| crystal | system | theory | remark | local magnetic moment on the Sr atom in charge state +1, within its PAW sphere [μB] | local magnetic moment on the Sr atom in charge state 0, within its PAW sphere [μB] | local magnetic moment on the Sr atom in charge state -1, within its PAW sphere [μB] |
|---|---|---|---|---|---|---|
| 4H-SiC | Sr$_\text{Si}$ defect, site 2a, first coordination shell 4 × C, average site–C distance 1.88 Å | r2SCAN | the spin is unsure | 0.37 | 0.24 | 0.12 |